Calculated properties

Within r²SCAN on HSE06 geometries, the La<sub>Hf</sub>-Nb<sub>Hf</sub> complex in monoclinic hafnium oxide in P2<sub>1</sub>/c, monoclinic (charge +2, spin 1, about C1 symmetry, nucleus: Hf with 7 O at 2.02 to 2.51 Å, 6.39 Å from the atom with the most spin) (remark: the isotropic part lacks core polarization) is found to have an isotropic hyperfine coupling constant of ¹⁷⁷Hf of -9.09 MHz and a ¹⁷⁷Hf anisotropic hyperfine parameter b (A∥ = a + 2b) of -0.40 MHz.

Within r²SCAN on HSE06 geometries, F on O's site next to Y on Hf's site in HfZrO4 in Pc (polar orthorhombic phase, Hf and Zr in alternate (001) planes, charge +1, spin 1/2, on the O site with 2 Hf and 1 Zr at a mean 2.11 Å, about C1 symmetry, nucleus: Hf with 7 O at 2.00 to 2.25 Å, 3.13 Å from the atom with the most spin) (remark: a lower, rearranged state exists; the isotropic part lacks core polarization) is found to have an isotropic hyperfine coupling constant of ¹⁷⁷Hf of -6.28 MHz and a ¹⁷⁷Hf anisotropic hyperfine parameter b (A∥ = a + 2b) of 0.23 MHz.